At the rev-vdW-DF2 level, the reaction Ti(cyclo[CCHCHCHCH])* → Ti* + cyclo[CCHCHCHCH]* on Si-terminated C54-TiSi2(111) precovered with 8.8 Si per nm² (slab area 1.36 × 10⁻¹⁴ cm² per cell) (remark: the surface itself rearranges; the saddle is mainly another motion than the bond's breaking) shows a Ti-C distance in the transition state (breaking bond) of 4.02 Å, a magnitude of the transition state's imaginary frequency (rigid slab) of 47 cm-1, a net Bader charge on the adsorbate in the transition state of 0.12 e and a zero-point correction to the forward barrier of -0.08 eV.

According to rev-vdW-DF2, Ti(CH₃C(CH₂)CH₃)Cl₃(ad) → TiCl₃(ad) + CH₃C(CH₂)CH₃(ad) (γ-TiAl(110) slab, Al termination) has a Ti-C distance in the transition state (breaking bond) of 2.42 Å, a magnitude of the transition state's imaginary frequency (rigid slab) of 39 cm-1, a net Bader charge on the adsorbate in the transition state of -1.67 e and a zero-point correction to the forward barrier of -0.02 eV.

According to rev-vdW-DF2, the reaction Ti(N(CH3)2)2(Cp)* → Ti(N(CH3)2)2* + (Cp)* on N/Ti-terminated TiN(100) (remark: DFT didn't follow the whole path) has a Ti-C distance in the transition state (breaking bond) of 3.11 Å, a magnitude of the transition state's imaginary frequency (rigid slab) of 81 cm-1, a net Bader charge on the adsorbate in the transition state of -0.50 e and a zero-point correction to the forward barrier of -0.12 eV.

According to rev-vdW-DF2, Ti(CH₃CH(CH₂)CH₃)(CH₃)Cl₂* + H* → Ti(CH₃)Cl₂* + CH₃CH(CH₃)CH₃* on the Al-terminated Al₃Ti(110) surface has a Ti-C distance in the transition state (breaking bond) of 2.33 Å, a C-H distance in the transition state (forming bond) of 1.63 Å, a magnitude of the transition state's imaginary frequency (rigid slab) of 559 cm-1, a net Bader charge on the adsorbate in the transition state of -1.72 e and a zero-point correction to the forward barrier of -0.01 eV.